Simulation summary

Compound, Symmetry, System, Method, Remark, Result
tetragonal NbRu₅Al₄ (101), No. 123, thickness t = 8.9 Å, r2SCAN meta-GGA, -, DOS within ~0.2 eV of E_F 0.568 states/eV per atom
tetragonal Zr₃Fe₂Cu, No. 123, -, WC, -, DOS within ~0.2 eV of E_F 0.742 states/eV per atom
orthorhombic ZrAu₃, No. 59, -, HISS+SOC, -, DOS within ~0.2 eV of E_F 0.355 states/eV per atom
La4InTe3, I4/mmm, "(100) surface, 6.4 Å film", GGA-PBEsol, -, DOS within ~0.2 eV of E_F 0.639 states/eV per atom
monoclinic V₂Sn₂S₅Se₃, No. 8, "two-dimensional structure, 2-layer", rVV10, -, DOS within ~0.2 eV of E_F 0.472 states/eV per atom; spin polarization around the Fermi energy 45.19 %; maximum local spin moment 1.145 Bohr magnetons
Sc₃Ru₂Pt, -, "(101) slab, ≈12-Å-thick layer, film plane {310} in the underlying cubic frame, outermost Ru exchanged for Rh", r2SCAN meta-GGA, doubtful, DOS within ~0.2 eV of E_F 0.479 states/eV per atom
hexagonal Ca₂Zn₂SiGe, No. 187, -, r2SCAN meta-GGA, -, DOS within ~0.2 eV of E_F 0.199 states/eV per atom
tetragonal LaFeCoB₂, No. 119, -, GGA-PBEsol, -, DOS within ~0.2 eV of E_F 0.435 states/eV per atom; G_H 78.13 GPa; Hill Young's modulus E_H 198.2 GPa; second-order elastic constant C11 311.1 GPa; second-order elastic constant C12 81.71 GPa; second-order elastic constant C13 81.47 GPa
tetragonal Ni₄Si (110), No. 87, thickness t = 3.8 Å, GGA-PBEsol, "doubtful: the average over energy may be far from the value at the Fermi level itself, and can even change the other way", DOS within ~0.2 eV of E_F 1.972 states/eV per atom
Sc4Ge2O, I4/mmm, "(100) surface, 8.3 Å film", r2SCAN+rVV10, -, DOS within ~0.2 eV of E_F 0.935 states/eV per atom
Zr2TiNbN4, P4mm, "(110) surface, 8.9 Å film", r2SCAN meta-GGA, -, DOS within ~0.2 eV of E_F 0.357 states/eV per atom
cubic CoNiAs (110), No. 216, thickness t = 7.6 Å, DFT-LDA, -, DOS within ~0.2 eV of E_F 0.888 states/eV per atom
cubic TaCo₂In, No. 225, -, mBEEF, -, DOS within ~0.2 eV of E_F 0.245 states/eV per atom; Fermi velocity averaged over the Fermi surface 4.446 10⁵ m/s; spin polarization around the Fermi energy 64.01 %; maximum local spin moment 1.200 Bohr magnetons
Pd2AuAg2In2, C2/m, "(100) surface, 13.7 Å film", r2SCAN meta-GGA, -, DOS within ~0.2 eV of E_F 0.329 states/eV per atom
rhombohedral W₇Ni₆ (101̄1), No. 166, thickness t = 4.1 Å, r2SCAN+rVV10, -, DOS within ~0.2 eV of E_F 1.094 states/eV per atom
monoclinic ZrNbNiP (010), No. 11, thickness t = 8.9 Å, r2SCAN+rVV10, -, DOS within ~0.2 eV of E_F 0.903 states/eV per atom
RuRh2, I4/mmm, "(001) surface, 17.0 Å film", MS-PBEl, -, DOS within ~0.2 eV of E_F 1.062 states/eV per atom
HfNbCoSi2, C2/m, "(010) surface, 5.7 Å film", HSE06 hybrid DFT, -, DOS within ~0.2 eV of E_F 0.519 states/eV per atom
rhombohedral Ru₂Ir₂CuAl₃ (112̄0), No. 166, thickness t = 10.5 Å, HSE06 hybrid DFT, -, DOS within ~0.2 eV of E_F 0.459 states/eV per atom
NbW2, P-3m1, "(10-10) surface, 15.6 Å film", WC, -, DOS within ~0.2 eV of E_F 0.693 states/eV per atom
TaPt5, Cmmm, "(010) surface, 11.8 Å film", r2SCAN+SOC, -, DOS within ~0.2 eV of E_F 0.649 states/eV per atom
tetragonal WCoNi₂ (100), No. 139, thickness t = 7.0 Å, r2SCAN meta-GGA, "doubtful: the cells may be in different spin or electronic states, so their differences needn't come from the stated change", DOS within ~0.2 eV of E_F 1.098 states/eV per atom
orthorhombic Pd₃Ag₄ (100), No. 71, thickness t = 4.2 Å, r2SCAN meta-GGA, doubtful, DOS within ~0.2 eV of E_F 0.461 states/eV per atom
Pt7SnSb2, I4/mmm, "(100) surface, 5.9 Å film", HSE06 hybrid DFT, -, DOS within ~0.2 eV of E_F 0.503 states/eV per atom